compound & symmetry & case & theory & result \\
\hline
SnPt$_{3}$S$_{2}$Se$_{6}$ & P2/m, No. 10 & two-dimensional crystal, thickness of 2 layers & PBE+D3(BJ) & ionization potential 5.27 eV \\
InAlPAs & R3m, No. 160 & (11$\bar{2}$0)-oriented surface, t$_{film}$ = 4.0 Å & HSE06 hybrid DFT & theoretical band-gap energy 2.59 eV \\
WSTe & P$\bar{6}$m2, No. 187 & neutral W vacancy defect ($\mathrm{Vac_{W}}$) (next to 6 Te), 36 atoms per supercell, pure elements as reference & rVV10 & defect formation energy 1.86 eV \\
In$_{4}$Ga$_{4}$Se$_{5}$S$_{3}$ & - & two-dimensional crystal & MACE-MPA-0 (machine-learned potential) & E$_{mix}$ (reference: In$_{8}$Se$_{5}$S$_{3}$ and Ga$_{8}$Se$_{5}$S$_{3}$ sheets of the same type) 11.96 meV/atom \\